Simulation summary

We ran r2SCAN meta-GGA on orthorhombic Sr3Ni6Sb4P2 (Immm) and found that its resistivity times mean free path along worst axis is 43.6 ×10⁻¹⁶ Ω m².

We ran r2SCAN meta-GGA on orthorhombic Nb14RhPd (Cmmm) and found that its states at the Fermi level per eV per atom of its element (Nb 4d) is 0.82, its states at the Fermi level per eV per atom of its element (Rh 4d) is 0.40 and its states at the Fermi level per eV per atom of its element (Pd 4d) is 0.35.

We ran r2SCAN meta-GGA on tetragonal La2MgRh4As3 (P-4m2) and found that its electrons per atom (filled shells, As 4s) is 1.5, its band centre from the Fermi level (filled shells, As 4s) is -11.97 eV, its electrons per atom (filled shells, As 4p) is 3.6 and its band centre from the Fermi level (filled shells, As 4p) is -4.28 eV.

We ran r2SCAN+SOC on cubic LiBa4Pa3S12 (Im-3m) and found that its valence split off energy is 0.046 eV, its valence spin splitting is 0.00 meV, its valence spin splitting coefficient α is 0.00 eV Å, its conduction spin splitting is 0.00 meV and its conduction spin splitting coefficient α is 0.00 eV Å.

We ran r2SCAN meta-GGA on hcp Dy (P63/mmc) and found that its reflectance (450 nm) is 56 %, its reflectance (550 nm) is 55 %, its reflectance (633 nm) is 54 % and its reflectance (650 nm) is 54 %.

When triclinic La6SnO12 (P-1) is calculated with r2SCAN meta-GGA, the elastic constant (C45) is 7.4 GPa, the elastic constant (C46) is 1.5 GPa and the elastic constant (C56) is 10.3 GPa.

When Ti3MnC2As2 (P3m1) is calculated with r2SCAN meta-GGA, the interband ε2 (0.5 eV) is 57, the interband ε2 (0.75 eV) is 41, the interband ε2 (1 eV) is 35, the interband ε2 (1.25 eV) is 29, the interband ε2 (1.5 eV) is 22 and the interband ε2 (2 eV) is 18.

When monoclinic Ba2Co2P2N (C2/m) is calculated with r2SCAN meta-GGA, the quadrupole coupling size (N) is 0.588 MHz and the highest NQR line (N) is 0.580 MHz.

We ran r2SCAN meta-GGA on RbRa2BiO5 (Immm) and found that its mean electron effective mass is 0.59 m_e.

When tetragonal BaPdZnSn2 (P4/nmm) is calculated with r2SCAN meta-GGA, the quadrupole coupling size (Pd) is 48.5 MHz, the highest NQR line (Pd) is 14.6 MHz, the field gradient Vzz (Zn) is -2.75 ×10²¹ V/m², the field gradient's asymmetry (Zn) is 0.00, the quadrupole coupling size (Zn) is 8.11 MHz and the highest NQR line (Zn) is 2.43 MHz.

We ran r2SCAN meta-GGA on tetragonal Fe5Si2B (I4/mcm) and found that its log moment slope with log volume is 1.21 and its hydrostatic bulk modulus is 187 GPa.

We ran HSE06 hybrid DFT on monoclinic LiAgZrSe3 (P21/m) and found that its theoretical least direct gap is 1.60 eV and its theoretical band gap with spin-orbit coupling is 1.51 eV.

We ran r2SCAN+rVV10 on monoclinic Mn2TiS6 (C2/m) and found that its shear modulus is 21.3 GPa, its Young's modulus is 53.9 GPa, its Poisson ratio is 0.26, its density is 3.41 g/cm³, its hydrostatic bulk modulus is 30.1 GPa and its universal anisotropy index is 9.9.

When triclinic C10H6N2O4 (P-1) is calculated with r2SCAN+rVV10, the electron density of states mass is 10 m_e, the effective density of conduction states at 300 K is 8.1e+20 per cm³, the distance to the next conduction band is 0.01 eV, the hole mass is 5.2 m_e, the hole density of states mass is 7.5 m_e and the effective density of valence states at 300 K is 5.2e+20 per cm³.

When orthorhombic Th2Cd3Pb3 (Pmmm) is calculated with r2SCAN meta-GGA, the electrons per atom (filled shells, Th 6d) is 3.3, the band centre from the Fermi level (filled shells, Th 6d) is -2.20 eV, the electrons per atom (filled shells, Th 5f) is 0.5, the band centre from the Fermi level (filled shells, Th 5f) is -1.12 eV, the electrons per atom (filled shells, Cd 4d) is 9.9 and the band centre from the Fermi level (filled shells, Cd 4d) is -9.08 eV.

When Y2AgAu6 (C2/m) is calculated with r2SCAN meta-GGA, the states at the Fermi level per eV per atom of its element (Y 4d) is 0.85, the states at the Fermi level per eV per atom of its element (Ag 4d) is 0.056 and the states at the Fermi level per eV per atom of its element (Au 5d) is 0.058.